In experiments on CoCl2 (R-3m), the ordered moment is 3.1 μB (rhombohedral, for Co, neutron diffraction).
Q: What does LDA+U give for CdCl2-type cobalt chloride (R-3m, No. 166)?
A: The harmonic mean of the directional hole effective masses is 1.125 m0 and the largest on-site spin moment is 2.642 μ_B.

Task: estimate the DFT (PBE) result for SiC3O8 (P3m1, No. 156).
Answer: harmonic mean of the directional hole effective masses 1.478 m0

Task: estimate the DFT (PBEsol) result for MnTi2SnO6 (R3, No. 146) (biaxial ε∥ = +1.5%, (0001) plane).
Answer: harmonic mean of the directional hole effective masses 2.837 m0, largest on-site spin moment 4.337 μ_B, E_strained − E_unstrained 4.526 meV per atom and mean in-plane stress (negative in compression) 4.397 GPa

Q: What does DFT (PBE) give for Zn2SeTe (P3m1, No. 156)?
A: The harmonic mean of the directional hole effective masses is 0.225 m0.

In experiments on AlSb (F-43m), the hole mass is 0.4 m_e.
Q: What does r²SCAN+D4 give for aluminum antimonide (F-43m, No. 216)?
A: The harmonic mean of the directional hole effective masses is 0.202 m0.

Task: estimate the DFT (PBE) result for W2MoO9 (Cmmm, No. 65) (biaxial ε∥ = +0.75%, (001) plane) (remark: doubtful: the gap is so narrow that the bands may be inverted).
Answer: harmonic mean of the directional hole effective masses 1.921 m0

Task: estimate the GLLB-SC result for GeSiN2O (Cc, No. 9) (remark: doubtful).
Answer: harmonic mean of the directional hole effective masses 4.934 m0

Task: estimate the r2SCAN meta-GGA result for Al3As2Sb (Cm, No. 8) ((001)-plane biaxial strain: +3%, cell clamped out of plane) (remark: doubtful).
Answer: harmonic mean of the directional hole effective masses 0.248 m0

As measured, TiO2 (anatase, I41/amd) has a hole mass of 0.8 m_e (298 K).
Q: What does r2SCAN meta-GGA give for titanium dioxide-II?
A: The harmonic mean of the directional hole effective masses is 1.508 m0.

Task: estimate the DFT (PBEsol) result for GeSi7 (P-43m, No. 215) (remark: doubtful: the gap is so narrow that the bands may be inverted).
Answer: harmonic mean of the directional hole effective masses 0.208 m0

Task: estimate the DFT (PBEsol) result for a two-dimensional crystal of palladium ditelluride (biaxial strain ε∥ = -1%) (remark: doubtful).
Answer: harmonic mean of the directional hole effective masses 0.338 m0

Q: What does DFT (PBEsol) give for InAl3O6 (R3, No. 146) (biaxial ε∥ = +0.8%, (0001) plane) (remark: doubtful)?
A: The harmonic mean of the directional hole effective masses is 3.464 m0.